First-principles data

Rh_6 cluster supported on a MoS<sub>2</sub> monolayer, before reaction with the surface by HSE06+D3(BJ)//r²SCAN+rVV10 (remark: the same calculation in r2SCAN+rVV10 missed its lab check; the flat form isn't level) → energy of the heaped or upright form less the flat-lying form -0.39 eV
the aqueous cleavage of the Si-O bond of Si(OH)3-OSi(OH)F2 (a cluster model of SiO2) by water (helped by H3PO4), 3 further explicit waters, etchant at 1 mol/L, associative path by ωB97M-V/SMD//B3LYP-D4 (remark: this method missed its lab check) → reactant complex (RC) electronic energy relative to infinitely separated reactants -71.7 kJ/mol, E<sub>el</sub>(TS1, Si-O formation) − E<sub>el</sub>(separated reactants) -35.7 kJ/mol, first-intermediate (adduct) electronic energy relative to the free reactants -37.1 kJ/mol, electronic energy of TS2 (H transfer) relative to the separated reactants -2.7 kJ/mol, electronic energy of the adduct intermediate IM2 with respect to the separated reactants -7.4 kJ/mol, ΔE<sub>el</sub>(TS3, Si–O cleavage + H transfer) vs. separated reactants 0.9 kJ/mol
Si(SiH<sub>3</sub>)⁺ + Cl + 2e⁻ channel in electron ionization of gaseous Si(SiH<sub>3</sub>)Cl by PBE0-D3(BJ)//ωB97X-D3(BJ) (remark: not checked against measurements) → minimum energy thermochemically required for the reaction at 0 K 12.04 eV
wurtzite CoO(0001) with 5.7 bridging OH per nm² (a model of native cobalt oxide), butanethiol adsorbed, surface cell area 1.40 nm² by rev-vdW-DF2//r²SCAN+rVV10 (remark: not checked against measurements; includes a rearrangement of the surface; this method nearly closes the oxide's gap) → E<sub>ads</sub> of the molecule (negative = bound) -1.09 eV
hydroxylated monoclinic ZrO<sub>2</sub>(-111) with 4.5 bridging OH nm⁻², reaction O-H* + RuO4 → O-RuO3(OH)*, surface cell area 1.33 nm² by HSE06-D3(BJ)//r²SCAN+rVV10 (remark: r2SCAN+rVV10 missed its lab check on barriers; includes a rearrangement of the surface) → activation barrier from the adsorbed state 1.10 eV
wurtzite AlN with Zn on 8.33% of the cation sites and Ti on 8.33% of the cation sites, (0001) film at +2% biaxial strain, one quasi-random Al40Zn4Ti4N48 cell, single domain by r²SCAN+rVV10 (remark: not checked against measurements) → stiffness coefficient C11 342 GPa, stiffness coefficient C12 119 GPa, stiffness coefficient C13 113 GPa, stiffness coefficient C33 274 GPa, stiffness coefficient C44 117 GPa
amorphous Si<sub>2</sub>N<sub>2</sub>O network, one triplet O2 molecule, at the transition state in the bottleneck of one cell, centered 1 Å from the nearest atom of the unperturbed glass, shortest contact O···O 2.14 Å by r²SCAN+rVV10 (remark: a learned potential made the glass; the search can miss sites where the gas takes an electron or reacts; for the intact gas, which may also react with the glass; the gas reacts beyond the saddle; the gas is partly an ion, which semilocal DFT favours; another electronic state may be lower) → harmonic wavenumber ν̃ of the highest-frequency guest mode in a rigid glass matrix 1310 1/cm, harmonic wavenumber ν̃ of the 2nd highest guest mode in a rigid glass matrix 430 1/cm, 3rd highest harmonic vibrational wavenumber of the guest in the rigid glass 410 1/cm, rigid-host harmonic frequency ω of guest mode 4 (in descending order of frequency) 260 1/cm, rigid-host harmonic frequency ω of guest mode 5 (in descending order of frequency) 170 1/cm
oxygen vacancy in amorphous In–Ga–Zn–O (In:Ga:Zn = 4:2:3), simulation cell of 168 atoms, sample ID 5 by HISS + transition-state theory with r²SCAN prefactors (remark: a learned potential made the glass; not checked against measurements) → common logarithm of the defect's diffusion coefficient in cm² s⁻¹, charge state +2, 100 °C -23.9, common logarithm of the defect's diffusion coefficient in cm² s⁻¹, charge state +2, 200 °C -19.0, common logarithm of the defect's diffusion coefficient in cm² s⁻¹, charge state +2, 300 °C -15.8, common logarithm of the defect's diffusion coefficient in cm² s⁻¹, charge state +2, 400 °C -13.5
gas-phase dissociation Al(OMe)3 → Al(OMe)2 + OCH3 by CCSD(T)//ωB97X-D3(BJ) (remark: not checked against measurements) → dissociation energy at 0 K 4.97 eV
cubic iridium (Ir) (Fm-3m), interstitial chlorine atom, 1 bar Cl<sub>2</sub> atmosphere, in the absence of compound formation by r²SCAN+rVV10 on rescaled r²SCAN geometries (remark: not checked against measurements; the small cell strains the interstitial, raising its energy) → log10 of the chlorine solubility (atoms per host atom) at 100 °C -116.9, log10 of the chlorine solubility (atoms per host atom) at 400 °C -67.0, log10 of the chlorine solubility (atoms per host atom) at 800 °C -43.9
cyclo[CH<sub>2</sub>CHCHCHCHCH]* decomposition to C<sub>6</sub>H<sub>6</sub>* and adsorbed atomic hydrogen on the (111) surface of nickel by harmonic transition-state theory on RPBE//rev-vdW-DF2 → lg(k<sub>fwd</sub>/s⁻¹) at 200 °C 9.0, lg(k<sub>fwd</sub>/s⁻¹) at 300 °C 9.7, lg(k<sub>fwd</sub>/s⁻¹) at 400 °C 10.3, log10 of the reverse rate constant in s⁻¹ at 300 °C, per site at unit coverages 4.1
amorphous indium gallium oxide with an atomic In:Ga ratio of 3:1, Ga atom (bonded to 4 O at 1.81 to 1.88 Å), sample 2, generated by quenching, no defect introduced by r²SCAN with semicore states (remark: such values missed their lab check; a learned potential made the glass) → ⁷¹Ga quadrupole coupling constant (C_Q) 20.1 MHz
monoclinic HfO2 (P21/c), Mn on Hf's site, charge +2, spin 5/2, about C1 symmetry by DD-PBE0 on HSE06 geometries → spin population summed over all Hf atoms -0.04 electrons, spin population summed over all Mn atoms 2.92 electrons, spin population summed over all O atoms 2.11 electrons
amorphous In-Ga-Zn oxide (In:Ga:Zn = 2:2:1), In atom (neighbours O at 2.05, 2.15, 2.26, 2.40 and 2.64 Å; H at 1.72 Å; nearest metal Ga at 3.20 Å; 1.72 Å from the defect) at interstitial H (charge -1; as H on metal; nearest metals In at 1.7 Å, Ga at 2.5 Å, Ga at 2.6 Å, Ga at 3.3 Å and Ga at 3.3 Å) by LAK ΔSCF on r²SCAN geometries (remark: not checked against measurements; a learned potential made the glass; the structure isn't a minimum in HSE06; usually not the lowest form at this charge; without the cell's charged background, about 0.2 eV higher per unit of positive charge) → ΔBE(In 3d) relative to the In mean in the defect-free film -0.08 eV
gas-phase reaction Ru(tmm)(CO)2 + C6H5OH → RuH(OC6H5)(tmm)(CO)2, second reactant: a molecular model of a phenolic hydroxyl; surface modeled: an oxidised carbon mask, or a resist; tmm: trimethylenemethane by PW6B95-D3(BJ)//ωB97X-D3(BJ) (remark: not checked against measurements; the saddle lies below the product; a lower saddle may exist) → singlet TS enthalpy relative to isolated reactants (T = 298 K) 89.3 kJ/mol
tetragonal (P42/nmc) Hf0.5Zr0.5O2 with Ca on 6.25% of the cation sites and compensating vacancies on 3.12% of the O sites, clamped to the polar phase's (001) plane at +2% biaxial strain, in its own lowest orientation, one quasi-random Hf15Zr15Ca2O62 cell by LDA (remark: not checked against measurements; the tetragonal cell is distorted, and is tetragonal only on average) → mean optical dielectric constant 5.17
the gas-phase reaction WOI4 → WOI3 + I by CCSD(T)//PBE0-D3(BJ) → BDE at 298 K 115.1 kJ/mol
bare Cu(111), reaction [C6H5S]* + HfCl4 → Cl* + [C6H5S]HfCl3 at a full inhibitor layer of benzenethiol (bound by PhSH → C6H5S* + ½ H2; 5.4 per nm²), less one molecule per cell,, 1.48 nm² cell, gas at 10 Pa by transition-state theory on rev-vdW-DF2//r²SCAN+rVV10 (remark: not checked against measurements; from a constrained structure, not a true saddle; the products lie above the transition state; the top may be a constrained point on the way into the layer; with estimated vibrations) → log10(net TOF / s⁻¹) at 150 °C, without competing reactions -11.2, log10(net TOF / s⁻¹) at 250 °C, without competing reactions -9.0, log10(net TOF / s⁻¹) at 350 °C, without competing reactions -7.6
the gas-phase dissociation Co(allyl)(CO)2 → Co(allyl)(CO) + CO by B2GP-PLYP-D3(BJ)//ωB97X-D3(BJ) (remark: not checked against measurements; the double hybrid and the other functionals disagree) → dissociation energy at 0 K 2.81 eV
a-SiO<sub>2</sub> slab with 4.1 surface OH per nm², MoCl5 adsorbed on a full inhibitor layer of (3-aminopropyl)triethoxysilane (bound by APTES + H* → SiC7H18NO2* + C2H6O; 1.4 per nm²), surface cell area 1.45 nm² by transition-state theory on HSE06-D3(BJ)//r²SCAN+rVV10 (remark: not checked against measurements; one patch of a glass that a learned potential made; the slab has a lower form; with estimated vibrations) → Arrhenius desorption activation energy of the intact molecule at 400 °C 0.67 eV, common logarithm of k<sub>des</sub> in s⁻¹ for the molecularly adsorbed species leaving intact at 250 °C 10.1, common logarithm of k<sub>des</sub> in s⁻¹ for the molecularly adsorbed species leaving intact at 400 °C 11.6, common logarithm of k<sub>des</sub> in s⁻¹ for the molecularly adsorbed species leaving intact at 550 °C 12.5
host Zn-O bond close to the interface of an amorphous Al<sub>2</sub>O<sub>3</sub> film on amorphous InGaZn<sub>4</sub>O<sub>7</sub>, 0.1 Å into the amorphous InGaZn4O7 from interface 2, total charge 0, reaction: Zn-O + H2O → Zn-OH + H-O by r²SCAN + transition-state theory with a kT/h prefactor (remark: one path at one site in one model; the bonds that change differ from those named; an end point may not be fully relaxed; more than one step, with one saddle converged; not checked against measurements) → log₁₀ of the forward reaction rate (s⁻¹) including zero-point energy at 125 °C -3.1, log₁₀ of the forward reaction rate (s⁻¹) including zero-point energy at 400 °C 3.7
gaseous SnBr3I, name: tribromoiodotin by ωB97M-V//ωB97X-D3(BJ) (remark: not checked against measurements) → first vertical ionization energy 10.11 eV, adiabatic ionisation energy 9.76 eV, EA_adiab 2.65 eV
•C≡Si3 defect near the interface of SiO<sub>2</sub> on polar-face 4H-SiC in model 3, 0.9 Å into the 4H-SiC from interface 2, the C face, (000-1), of 4H-SiC against SiO2, Fermi level at the VBM of 4H-SiC, against H2 molecules by HISS (remark: one site in one model; not checked against measurements) → formation energy starting from the H-saturated site, charge state q = +1 2.40 eV, formation energy starting from the H-saturated site, charge state q = 0 2.21 eV, formation energy starting from the H-saturated site, charge state q = -1 4.36 eV
reaction W(N(CH3)2)* → W(CH3NCH2)* + H* on Si-terminated tetragonal WSi2(112) by harmonic transition-state theory on rev-vdW-DF2 (remark: this method missed its lab check on barriers; the barrier may be too low, as DFT didn't follow the whole path) → lg(k<sub>fwd</sub>/s⁻¹) at 200 °C 4.7, lg(k<sub>fwd</sub>/s⁻¹) at 300 °C 6.1, lg(k<sub>fwd</sub>/s⁻¹) at 400 °C 7.1, log10 of the reverse rate constant in s⁻¹ at 300 °C, per site at unit coverages 5.2